Simulation summary

- tetragonal Mg₅CdIr₄Ag₂ (space group I4/mmm): revTPSS (remark: doubtful: it includes the strain energy of another functional's geometry) E_mix (ref. Mg₃Ir₂Ag and Cd₃Ir₂Ag, both P4/mmm) 14.86 meV atom⁻¹